Computed values

OH-terminated α-cristobalite SiO2(101) with 4.9 single Si-OH groups per nm², band of the antisymmetric Hf-Cl stretch of Cl bonded to Hf (one mode per cell) at the reacting site after the step Ga-O-H* + HfCl4 → Ga-O-HfCl3* + HCl (earlier: GaMe3 binds at O-H and loses Me as CH4, then H2O replaces the grafted group's Me with OH, releasing CH4 (twice)), supercell cross-section 1.6 nm²
functional: rev-vdW-DF2
remark: not checked against measurements; the product may have lower forms; less sure, as it couples to atoms that were held
infrared band strength per cell for out-of-plane polarisation: 0.3 km/mol

hydroxylated α-Al2O3(0001) surface with 15.3 bridging OH groups per nm², band of the O-H stretch of hydrogen-bonded OH bonded to two Al (the higher in wavenumber of 2 such; one mode per cell) at the reacting site before the step O-SiMe3* + AlMe3 → O-AlMe2* + SiMe4 (earlier: SiMe3(NMe2) binds at O-H and loses NMe2 as HNMe2), supercell cross-section 1.4 nm²
functional: PBEsol
remark: not checked against measurements; rough, from few k-points
IR intensity per cell summed over both in-plane directions: 110 km/mol